At the TASK level, Pt on Si's site with added H near the interface of SiO2 on Si0.75Ge0.25(001) strained to Si (3.4 Å into the Si0.75Ge0.25 from interface 1) (remark: one site in one model; one charge is only metastable; not checked against measurements) shows a +1/0 trap level above the Si<sub>0.75</sub>Ge<sub>0.25</sub> valence band edge of -0.15 eV and a -1/-2 trap level above the Si<sub>0.75</sub>Ge<sub>0.25</sub> valence band edge of 0.97 eV.

According to RPBE on r²SCAN geometries, rhodium diffusion by exchange with a vacancy in Ti<sub>2</sub>AlC (space group P6<sub>3</sub>/mmc, no. 194) (Al-site substitutional–vacancy pair, vacancy also on the Al site) (remark: the same calculation in r2SCAN missed its lab check; diffusion in real samples may be far faster) has a diffusion activation energy at the equilibrium vacancy concentration, bulk Al reference of 3.36 eV.

According to PBEsol on rescaled r²SCAN geometries, S trapped at a vacancy of Si in CoSi (space group P213) (S next to 7 Co and 6 Si, including the vacancy's formation, S taken from S2 gas, removed Si referred to the pure element) (remark: not checked against measurements) has an energy of solution ΔE<sub>sol</sub> (ZPE not included) of 1.24 eV and an E<sub>sol</sub> incl. r2SCAN ZPE of 1.28 eV.

At the r²SCAN with semicore states level, a Zn atom (bonded to 4 O at 1.91 to 2.10 Å) in amorphous Ga-Zn oxide (Ga:Zn = 1:2) (defect-free, quenched sample 4) (remark: such values missed their lab check; a learned potential made the glass) shows a C_Q (e²qQ/h) of ⁶⁷Zn of 35.3 MHz.

According to r2SCAN, zinc blende Al0.75Sc0.25N with C on 4.17% of the anion sites and O on 4.17% of the anion sites (cell and ions relaxed to zero stress, single Al<sub>36</sub>Sc<sub>12</sub>C<sub>2</sub>N<sub>44</sub>O<sub>2</sub> SQS cell) (remark: not checked against measurements) has an energy relative to the wurtzite phase of 114.8 meV per formula unit.

According to HSE06, a nearest-neighbor As<sub>Ga</sub>–H<sub>i</sub> pair in gallium arsenide (charge 0, spin 1/2, about C3v symmetry, nucleus: As with 3 Ga at 2.43 Å, 4.06 Å from the atom with the most spin) (remark: this charge is never the stable one; rough, as it's sensitive to the k-mesh) has a ⁷⁵As NQCC of -36.8 MHz and a quadrupole asymmetry parameter of 0.00.

According to r2SCAN, bulk BP (F-43m) in which 1.56% of the boron sites are occupied by germanium (impurity density 6.7×10²⁰ cm⁻³) (regularly spaced neutral dopants, constrained to the pristine r2SCAN cell, no SO coupling) (remark: not checked against measurements) has a calculated forbidden energy gap of the dopant-free host of 1.412 eV.

According to HSE06 ΔSCF, an Al atom (bonded to 1 O at 1.76 Å, 2 N at 1.85 to 1.87 Å and 1 F at 1.91 Å; bonded to the added F; 0.8 Å into the Al0.25Ga0.75N from the interface at the Ga face (0001) of Al0.25Ga0.75N) at an N vacancy with added F (charge +2; 1.4 Å into the Al0.25Ga0.75N from the interface at the Ga face (0001) of Al0.25Ga0.75N) in a stack of Al2O3 on Al0.25Ga0.75N(0001) (remark: atoms' shifts narrowly missed their lab check; one small model of the interface; the glass has partly ordered; the frozen core made Al's shifts 12% off in test molecules) has an Al 2p binding energy shift referenced to the average in the interior of defect-free Al<sub>0.25</sub>Ga<sub>0.75</sub>N of 1.90 eV.

According to r²SCAN + one-dimensional multiphonon theory with HSE06 coupling, a N<sub>O</sub> center in monoclinic zirconia (on O bonded to 3 Zr at 2.09 Å on average, magnetization 0 μB per cell at charge +3 and 1 μB per cell at charge +2, not the lowest-energy form at charge +2) (remark: one charge is never the lowest (negative U); the spin is unsure; a lower electronic state was found; one vibration describes it poorly; from an extrapolated curve; near or past the s-wave limit, so it only shows fast capture; such values missed their lab check badly, and real capture can be far faster) has an electron trapping cross-section at 300 K, direct multiphonon mechanism, trap charge +3 before capture of 4.1e-13 cm².

At the r²SCAN with semicore states level, an O atom (bonded to 1 In and 2 Zn at 1.83 to 2.08 Å) in amorphous In-Ga-Zn oxide (In:Ga:Zn = 1:3:2) (defect-free, quenched sample 8) (remark: such values missed their lab check; a learned potential made the glass) shows a ¹⁷O quadrupolar coupling constant C_Q of 5.21 MHz.

According to r2SCAN, an O atom (bonded to 4 In; 3.77 Å from the defect) at an O vacancy (charge +2; the missing O was bonded to 3 In; nearest metals In at 2.1 Å, In at 2.5 Å, In at 2.8 Å, Zn at 3.0 Å and Zn at 3.3 Å) in indium zinc oxide (amorphous, 2 In per 1 Zn) (remark: not checked against measurements; a learned potential made the glass; includes a lasting rearrangement of the glass; without the cell's charged background, about 0.2 eV higher per unit of positive charge; with the core hole its sign may differ) has an initial-state ΔBE(O 1s) vs. the O mean in the defect-free film of -0.03 eV and an O 1s binding energy shift in the initial-state approximation, relative to the same atom without the defect of -0.11 eV.

According to ωB97M-V//ωB97X-D3(BJ), the gas-phase dissociative electron attachment e⁻ + ZrH(vinyl)3 → Zr(vinyl)3 + H⁻ (remark: not checked against measurements) has a thermochemical threshold at 0 K of 2.25 eV.

At the BEEF-vdW on rescaled rev-vdW-DF2 geometries level, a single Ir-for-Ti substitution 5.1 Å under the mixed Si–Ti termination of Ti<sub>5</sub>Si<sub>3</sub>(0001) (remark: the same calculation in rev-vdW-DF2 missed its lab check on pure metals) shows an E<sub>sub</sub> (Ir replacing Ti, solid Ir and Ti as references) of 0.36 eV.

At the ωB97M-V/SMD//B3LYP-D4 level, the aqueous cleavage of the Si-H bond of SiH(NH2)2-H (a cluster model of hydrogen-rich nitride or polysilazane) by HF (extra explicit waters: 3, etchant: 1 M, mechanism: associative) (remark: this method missed its lab check) shows a free energy of the pre-reaction complex with respect to the isolated reactants at 25 °C of 8.9 kJ mol⁻¹, an activation free energy from the separated reactants to the first transition state (Si–F bond formation) at 25 °C of 18.9 kJ mol⁻¹, a relative Gibbs energy of intermediate 1 (adduct, 25 °C, separated reactants = 0) of -48.0 kJ mol⁻¹, a G(TS2) − G(separated reactants) at 25 °C (TS2: Si–O formation + 2 H transfers) of 21.3 kJ mol⁻¹, a relative free energy at 25 °C of the adduct formed as the second intermediate, with the sum of the isolated reactants set to zero of -69.7 kJ mol⁻¹ and a TS3 Gibbs energy relative to the reactant asymptote, Si-H rupture with H transfer, 25 °C of 13.4 kJ mol⁻¹.

At the r²SCAN with HSE06 band edges level, a C<sub>O</sub> center in alpha-alumina (dopant-favourable growth limit, (Δμ_C, Δμ_O) = (0, -5.24) eV with respect to the elements) (remark: an unsure finite-size correction; not checked against measurements) shows a formation energy in the +6 charge state with the Fermi level at the valence band maximum of -7.12 eV and a formation energy in the +5 charge state with the Fermi level at the valence band maximum of -7.06 eV.

At the HSE06 level, a nearest-neighbor Ag<sub>Zn</sub>–N<sub>O</sub> pair in zinc oxide (charge +2, spin 1, about Cs symmetry, nucleus: N with 1 O at 1.26 Å, 1 Zn at 2.05 Å and 1 Ag at 2.13 Å, part of the defect and with the most spin) shows a N<sub>p</sub>↑ − N<sub>p</sub>↓ in the atom's PAW sphere of 0.783 electrons.

At the HSE06 level, O vacancy close to the GaN(0001)/HfO<sub>2</sub> interface (interface 2 between GaN (N face, (000-1)) and amorphous HfO<sub>2</sub>, 4.7 Å into the HfO<sub>2</sub>, 3 Hf nearest neighbours, E<sub>F</sub> at VBM (GaN), with respect to O<sub>2</sub> molecules) (remark: one site in one model; not checked against measurements) shows a formation energy, charge state +1 of 3.09 eV and a formation energy, charge state 0 of 6.33 eV.

According to rev-vdW-DF2//r²SCAN+rVV10, the reaction SnH2* → SnH* + H* (decomposition of an adsorbed fragment; the group's H moves to a surface Ge atom that is bonded to its site) bridging neighbouring atoms of two dimers in one row (Ge and Ge) on otherwise clean Ge(001)-2×1 (2.56 nm² cell) (remark: r2SCAN+rVV10 missed its lab check on barriers; a state with two lone dangling bonds may have a lower, spin-polarized form; the surface rearranged as it relaxed) has a forward activation energy of 0.56 eV and a barrier for the reverse reaction of 1.37 eV.

At the HSE06//r²SCAN+rVV10 level, amorphous HfO<sub>2</sub> with 7.5 HCl nm⁻² adsorbed on the clean surface (A = 1.20 nm² per surface cell) (remark: a rebuilt layer, which a real surface needn't reach; one patch of a glass that a learned potential made) shows an E<sub>v</sub> of the slab's upper half relative to E<sub>vac</sub> of -8.81 eV and an E<sub>CBM</sub> − E<sub>vac</sub> for the slab's top half of -3.45 eV.

According to r2SCAN, strontium oxide(111) (space group Fm-3m, no. 225) (complementary Sr and O terminations from cleaving a 1.49 Å interplanar gap, 17.9 Å slab, geometry optimized with 1×1 periodicity) (remark: may depend on the slab's thickness) has an E<sub>vac</sub> − E<sub>F</sub> (on the side cut with Sr outermost) of 3.6 eV and an E<sub>vac</sub> − E<sub>F</sub> (on the side cut with O outermost) of 6.3 eV.

According to TASK on r²SCAN geometries, R3m-phase InGaZnO<sub>4</sub> doped on the Zn site at B/(B + Zn) = 11.1 at.% (1.4×10²¹ B atoms/cm³) (crystalline, separate Ga and Zn layers, periodic dopants (q = 0, site sym. m), undoped r2SCAN cell, w/o SOC) (remark: the same calculation in HSE06 missed its lab check; another form is close in energy, and other methods may prefer it) has a calculated bandgap shift of the undoped host with the same number of added electrons and a uniform compensating background of -0.034 eV, a blue shift of the absorption edge of the undoped host at the same electron concentration in jellium of 1.243 eV, an optical effective mass for the same electron doping modelled by a uniform neutralising background instead of dopants of 0.473 m0 and an unscreened free-carrier plasma energy of the undoped crystal with as many electrons and a uniform neutralising background of 1.99 eV.

According to HSE06, a nearest-neighbor Ti<sub>Mg</sub>–V<sub>O</sub> pair in magnesium oxide (charge +1, spin 1/2, about C2v symmetry, nucleus: Ti with 5 O at 2.01 to 2.13 Å, part of the defect and with the most spin) (remark: transition-metal guests' couplings missed their lab check; much of the isotropic part may be the PAW potential's error; the orbital term is left out, and may be large) has an A<sub>iso</sub>(⁴⁷Ti) of 31.5 MHz.

According to ωB97M-V//r²SCAN+rVV10, Si<sub>2</sub>Cl<sub>6</sub> on GaN(0001) where each top Ga atom carries either OH (three in four) or H<sub>2</sub>O (one in four) (molecular adsorbate, areal density 0.95 nm⁻²) (remark: not checked against measurements; partly dissociated, with a bond stretched by over 18%; the slab has an unscreened polarization field; the surface is metastable, as it has a lower form; at best metastable, as a reacted form is lower in r2SCAN+rVV10; a bond of the surface opens) has an adsorption energy (negative if bound) of -0.90 eV.

According to harmonic transition-state theory on rev-vdW-DF2, SiI<sub>3</sub>OCH<sub>3</sub>(ads) → SiI<sub>2</sub>OCH<sub>3</sub>(ads) + I(ads) on HfSi(210) (Si termination, b < c < a setting) (remark: this method missed its lab check on barriers; it probably has a faster way to split) has a log10 of the reverse rate constant in s⁻¹ at 300 °C, per site at unit coverages of 4.9 and a log10 of the reaction probability per gas-surface collision at 300 °C of 0.0.